DFT results

| crystal | space group | system | method | remark | Ta 4f core-level binding energy shift relative to substitutional Ta on the Hf site in charge state +1 [eV] |
|---|---|---|---|---|---|
| ordered Hf0.5Zr0.5O2 | Pc | Ta(Hf)–V(O) complex, polar orthorhombic phase, Hf and Zr in alternate (001) planes, charge +3, on the O site with 2 Hf at 2.13 to 2.25 Å and 2 Zr at 2.13 to 2.26 Å, atom: Ta with 6 O at 1.90 to 2.18 Å, part of the defect | HSE06 ΔSCF on r²SCAN geometries | such values missed their lab check, which had only other elements; the frozen core may make Ta's shifts 10 to 20% too large | -0.03 |